{"formula": "TaFeGe (0 1 0)", "sg": "#62", "case": "7.6 Å film", "xc": "DFT (PBEsol)", "average distance from each atom to its closest neighbor [Å]": 2.411, "film thickness (nucleus to nucleus) [Å]": 6.315, "shortest interatomic distance [Å]": 2.309}
{"formula": "PrTeCl", "sg": "#129", "xc": "DFT (PBEsol)", "lattice constant a [Å]": 4.399, "lattice parameter c [Å]": 8.119}
{"formula": "CdZn4S3Te2 (0 1 0)", "sg": "#44", "case": "6.1 Å film", "xc": "DFT (PBEsol)", "CBM depth below vacuum [eV]": 3.93}
{"formula": "ScPtNiGa", "sg": "P63mc", "case": "(11-20) surface, 10.4 Å film", "xc": "r2SCAN meta-GGA", "DOS near EF (about ±0.2 eV) [states/eV per atom]": 0.579}